Calculated properties

At the vdW-DF-cx level, Te on the As site in a sheet of WAsBr (+2% in-plane biaxial strain, 1 in 12 substituted) (remark: doubtful: it includes the strain energy of another functional's geometry) shows a substitution energy of -0.02 eV.